Co2AgCu (P4mm), (110) surface, 5.7 Å film by DFT (PBE) → surface energy per unit area 1.50 J m⁻²
Li2PNO6 (R32), Mn substituting for Li, 1 in 8 by DFT (PBEsol) (remark: doubtful: the moment doesn't fit the electron count, so bands are partly filled on this k-mesh) → calculated largest energy gap near the Fermi level 1.541 eV, calculated E_LUMO − E_HOMO 0.000 eV
vacancy-ordered double perovskite cesium hexachlorostannate by SevenNet-0 (machine-learned potential) → ΔH_f -1.62 eV/atom
BiSb3Te6 (#8), neutral Te vacancy (site 2 of 6), 30-atom cell, chemical potentials of the pure elements by PET-OMAD-S+D3(BJ) (machine-learned potential) → formation energy E_f 1.58 eV
Hf2ZrNbN4 (Cmmm) by rev-vdW-DF2 → N(E) within ~0.4 eV of E_F 0.350 states/eV per atom
Al4AsSb3 (Cm), neutral As vacancy, 32-atom cell by DFT (PBEsol) → mean outward displacement of first-shell atoms from the defect site -0.202 Å, greatest distance moved by any host atom 0.870 Å
Ag2BaAs2 (#139), (100) slab, d_slab = 4.5 Å by DFT (PBEsol) (remark: doubtful) → N(E) within ~0.2 eV of E_F 0.254 states/eV per atom
GeSi2 (#44), neutral H interstitial defect, 30-atom supercell, Si-rich conditions by DFT (PBEsol) → formation energy E_f 1.41 eV